Simulation summary

Within PBEsol+D3(BJ), Se<sub>N</sub> (2-fold site) in CaN<sub>6</sub> (space group Fddd) (1 in 36) (remark: doubtful: it includes the strain energy of another functional's geometry) is found to have a substitution energy E<sub>sub</sub> of 3.89 eV.

Within DFT (r2SCAN), Al<sub>12</sub>GaZn<sub>3</sub> (space group P4/mmm) is found to have a cell parameter a of 3.974 Å and a cell parameter along the c axis of 15.93 Å.

Within hybrid DFT (HSE06), Ga<sub>2</sub>Sc<sub>6</sub>O (space group Fm-3m) is found to have a bulk modulus B of 86 GPa.

Within DFT (r2SCAN), Ni<sub>4</sub>CaGe<sub>6</sub> (space group I-42m) is found to have a cell parameter a of 6.273 Å, a cell parameter along the c axis of 8.747 Å, a mass density of 6.857 g cm⁻³, a mean NN distance of 2.391 Å and a minimum distance between any two atoms of 2.275 Å.